Calculated properties

* amorphous TiO2 with 4.1 OH per nm², carrying the product of O-H* + Mo(MeCp)(CO)2(NO) → O-Mo(CO)2(NO)* + MeCpH, reaction Mo(CO)2(NO)* + H2 → Mo(CO)(NO)(H2)* + CO, 1.46 nm² cell, gas at 10 Pa: transition-state theory on r2SCAN+rVV10 (remark: not checked against measurements; one patch of a glass that a learned potential made; with estimated vibrations) log10(net TOF / s⁻¹) at 150 °C, without competing reactions -19.4, log10(net TOF / s⁻¹) at 250 °C, without competing reactions -15.2, log10(net TOF / s⁻¹) at 350 °C, without competing reactions -12.4, log10(net TOF / s⁻¹) at 450 °C, without competing reactions -10.3
* amorphous Si3N4 surface with 4.3 NH2 nm⁻² and 4.3 NH nm⁻², reaction N-H* + Ru(EtCp)(NC4H4) → N-Ru(NC4H4)* + EtCpH (Ru(EtCp)(NC4H4) = (ethylcyclopentadienyl)(pyrrolyl)ruthenium), A = 1.16 nm², P = 10 Pa: transition-state theory on optB88-vdW//r2SCAN+rVV10 (remark: r2SCAN+rVV10 missed its lab check on sticking probabilities; a structure isn't fully relaxed; its edge-sharing tetrahedra may be unusually reactive; one patch of a glass that a learned potential made; the product can fall back, so it assumes a further step that takes 1 s; the slab has a lower form) log10(net TOF / s⁻¹) at 350 °C, without competing reactions -16.7, log10(net TOF / s⁻¹) at 450 °C, without competing reactions -13.9
* a-HfO2 with a surface OH coverage of 6.7 per nm², reaction Hf(NMe2)4 → HfC8H24N4(H)* (in which the surface's O-H bond parts, with what it took from the surface in brackets; Hf(NMe2)4 = tetrakis(dimethylamido)hafnium) at a full inhibitor layer of phenylphosphonic acid (bound by PhPO3H2 + OH* → PC6H5O3* + H* + H2O; 3.3 per nm²), less one molecule per cell,, 1.19 nm² surface unit cell: ωB97M-V//r2SCAN+rVV10 (remark: not checked against measurements; one patch of a glass that a learned potential made; the top may be a constrained point on the way into the layer) TS energy relative to separated reactants -0.97 eV
* (2×1)-reconstructed Si(100) with each dimer capped by one NH2 and one H (NH2 groups all on the same side of the row), reaction Si-H* + MoCl5 → Si-Cl* + MoHCl4 at a full inhibitor layer of butanethiol (bound by BuSH + NH2* → C4H9S* + NH3; 3.4 per nm²), A = 1.18 nm², P = 10 Pa: transition-state theory on r2SCAN+rVV10 (remark: not checked against measurements; with estimated vibrations) Ea for desorption of the gaseous product (Arrhenius, 400 °C) 0.90 eV, log10 of the pre-exponential factor for product desorption in s⁻¹ at 400 °C 19.4, log10 of the rate coefficient for desorption of the gaseous product in s⁻¹ at 400 °C 12.7
* a-SiO2 with a surface OH coverage of 4.1 per nm², reaction O-[C3H9Si]* + NiCp2 → O-Ni(C5H5)* + [C3H9Si]C5H5 (NiCp2 = bis(cyclopentadienyl)nickel) at a full inhibitor layer of (dimethylamino)trimethylsilane (bound by SiMe3(NMe2) + H* → SiC3H9* + C2H7N; 2.8 per nm²), 1.45 nm² surface unit cell: HSE06-D3(BJ)//r2SCAN+rVV10 (remark: not checked against measurements; one patch of a glass that a learned potential made; the slab has a lower form) TS energy relative to separated reactants 2.84 eV, activation barrier relative to the adsorbed state 3.42 eV, overall reaction energy, separated reactants to separated products 1.76 eV
* a-MoO3 with 4.1 OH/nm² (Mo native oxide model), reaction Ru(EtCp)2 → C14H17Ru* + H* (by C-H scission, and then H2O leaves to the gas; Ru(EtCp)2 = bis(ethylcyclopentadienyl)ruthenium) at a full inhibitor layer of 3-hexyne (bound by hexyne + H* → C6H11*; 2.7 per nm²), less one molecule per cell,, A = 1.46 nm², P = 10 Pa: transition-state theory on rev-vdW-DF2//r2SCAN+rVV10 (remark: not checked against measurements; one patch of a glass that a learned potential made; with estimated vibrations) Ea for desorption of the gaseous product (Arrhenius, 250 °C) 0.69 eV, log10 of the rate coefficient for desorption of the gaseous product in s⁻¹ at 250 °C 6.0
* bare Ru(0001) slab, reaction Co(CO)3(NO) → Co(CO)2(NO)* + CO*, 1.01 nm² surface unit cell: optB88-vdW//r2SCAN+rVV10 (remark: r2SCAN+rVV10 missed its lab check on barriers; the saddle may be that of another motion) activation barrier relative to the adsorbed state 0.08 eV, TS energy relative to separated reactants -3.27 eV
* a-Ta2O5 with a surface OH coverage of 4.7 per nm², reaction O-H* + Ru(EtCp)(NC4H4) → O-Ru(NC4H4)* + EtCpH (Ru(EtCp)(NC4H4) = (ethylcyclopentadienyl)(pyrrolyl)ruthenium), A = 1.27 nm², P = 10 Pa: transition-state theory on ωB97M-V//r2SCAN+rVV10 (remark: r2SCAN+rVV10 missed its lab check on sticking probabilities; one patch of a glass that a learned potential made; the slab has a lower form) log10(net TOF / s⁻¹) at 150 °C, without competing reactions -20.3, log10(net TOF / s⁻¹) at 250 °C, without competing reactions -13.0, log10(net TOF / s⁻¹) at 350 °C, without competing reactions -8.2, log10(net TOF / s⁻¹) at 450 °C, without competing reactions -5.9
* TiN(111) covered by a complete O layer continuing the N sublattice, with H on one third of the O atoms, reaction O-H* + Ru(dmbd)(CO)3 → O-Ru(CO)3(dmbd·H)* (Ru(dmbd)(CO)3 = tricarbonyl(2,3-dimethylbutadiene)ruthenium), 0.93 nm² surface unit cell: rev-vdW-DF2//r2SCAN+rVV10 (remark: not checked against measurements) reaction energy before product desorption, relative to the separated reactants -0.01 eV
* bare W(110) slab, tetrakis(dimethylamido)hafnium adsorbed on a full inhibitor layer of pentanenitrile (bound by BuCN → C5H8N* + ½ H2; 2.7 per nm²), 1.48 nm² surface unit cell: transition-state theory on rev-vdW-DF2//r2SCAN+rVV10 (remark: not checked against measurements; with estimated vibrations) molecular desorption activation energy from the local Arrhenius slope at 250 °C 0.66 eV, log10 of the rate coefficient for molecular desorption in s⁻¹ at 150 °C 11.2, log10 of the rate coefficient for molecular desorption in s⁻¹ at 250 °C 12.8
* bare Co(0001) slab, reaction C2H3O2* → C2H3O* + O* at a full inhibitor layer of acetic acid (bound by AcOH → C2H3O2* + ½ H2; 6.8 per nm²), 1.47 nm² surface unit cell: transition-state theory on rev-vdW-DF2//r2SCAN+rVV10 (remark: r2SCAN+rVV10 missed its lab check on layers' densities and losses; faster ways of decomposing weren't searched; other bonds change too; the product can fall back, so it assumes a further step that takes 1 s; the products may lie far above their lowest places; with estimated vibrations) log10(net TOF / s⁻¹) at 150 °C, without competing reactions -10.8, log10(net TOF / s⁻¹) at 250 °C, without competing reactions -8.8, log10(net TOF / s⁻¹) at 350 °C, without competing reactions -7.4, log10(net TOF / s⁻¹) at 450 °C, without competing reactions -6.4
* hydroxylated m-ZrO2(-111), bridging OH coverage 4.5 nm⁻², reaction Ru(cymene)(chd) → Ru(cymene)* + chd (Ru(cymene)(chd) = (1,3-cyclohexadiene)(p-cymene)ruthenium), A = 1.33 nm², P = 10 Pa: transition-state theory on optB88-vdW//r2SCAN+rVV10 (remark: r2SCAN+rVV10 missed its lab check on sticking probabilities; a higher saddle may lie on the way; a lower path may exist; an approximate top, which may be no true saddle; crowded by its periodic images; other bonds change too) log10(net TOF / s⁻¹) at 150 °C, without competing reactions -13.5, log10(net TOF / s⁻¹) at 250 °C, without competing reactions -11.0, log10(net TOF / s⁻¹) at 350 °C, without competing reactions -9.3, log10(net TOF / s⁻¹) at 450 °C, without competing reactions -8.1
* bare Mo(110), reaction MoF6 → MoF4* + F* + F* at a full inhibitor layer of acetylacetone (enol) (bound by Hacac → C5H7O2* + ½ H2; 3.3 per nm²), 1.54 nm² cell, gas at 10 Pa: transition-state theory on optB88-vdW//r2SCAN+rVV10 (remark: not checked against measurements; each molecule is taken to wait as the bound ion; the inhibitors move aside, over an unknown barrier; with estimated vibrations) decadic logarithm of the reverse reaction rate constant, k in s⁻¹, at 400 °C 10.5
* amorphous WO3 with 4.1 OH per nm² (a model of tungsten's native oxide), carrying the product of O-H* + Ru(EtCp)(dmpd) → O-Ru(EtCp)* + Hdmpd, reaction Ru(EtCp)* + H2 → RuH* + EtCpH, 1.46 nm² cell, gas at 10 Pa: transition-state theory on HSE06-D3(BJ)//r2SCAN+rVV10 (remark: not checked against measurements; a lower path may exist; a structure isn't fully relaxed; one patch of a glass that a learned potential made; the precursor's own reaction is doubtful; the product can fall back, so it assumes a further step that takes 1 s; with estimated vibrations) log10(net TOF / s⁻¹) at 150 °C, without competing reactions -13.2, log10(net TOF / s⁻¹) at 250 °C, without competing reactions -12.8, log10(net TOF / s⁻¹) at 350 °C, without competing reactions -12.6, log10(net TOF / s⁻¹) at 450 °C, without competing reactions -12.5
* bare Cu(111) slab, TiI4 adsorbed, A = 0.88 nm², P = 10 Pa: transition-state theory on rev-vdW-DF2//r2SCAN+rVV10 (remark: this method missed its lab check on desorption) log10 of the equilibrium site occupancy (fraction of sites) by the intact molecule at 250 °C, neglecting reactions 0.0
* Si0.5Ge0.5(100):OH,H with OH on Si and H on Ge in each dimer, alternating sides along the row, reaction O-H* + MoO2Cl2 → O-MoO2Cl* + HCl, A = 1.22 nm², P = 10 Pa: transition-state theory on r2SCAN+rVV10 (remark: this method missed its lab check on sticking probabilities; a lower, reacted state exists; one random arrangement of the alloy) log10(net TOF / s⁻¹) at 150 °C, without competing reactions 2.6, log10(net TOF / s⁻¹) at 250 °C, without competing reactions 1.9, log10(net TOF / s⁻¹) at 350 °C, without competing reactions 1.5, log10(net TOF / s⁻¹) at 450 °C, without competing reactions 1.2